Calculated properties

## baddeleyite (ZrO2), V(O)–Mg(Zr), charge -1, spin 1/2, on the O site with 3 Zr at a mean 2.09 Å, about C1 symmetry, nucleus: Zr with 7 O at 2.06 to 2.27 Å, 3.4 Å from the atom with the most spin
PBEsol on HSE06 geometries results
remark: not checked against measurements
⁹¹Zr quadrupole coupling constant CQ: -25.3 MHz